compound, case, functional, remark, ⁶⁹Ga isotropic hyperfine coupling [MHz], dipolar hyperfine coupling T(⁶⁹Ga) (A∥ = A_iso + 2T) [MHz]
gallium nitride, "Pb-on-Ga substitution, charge 0, spin 1/2, about C3v symmetry, nucleus: Ga with 4 N at 1.93 to 1.96 Å, 5.26 Å from the atom with the most spin, mean of 3 alike", PBEsol on HSE06 geometries, the isotropic part lacks core polarization, -9.47, 1.89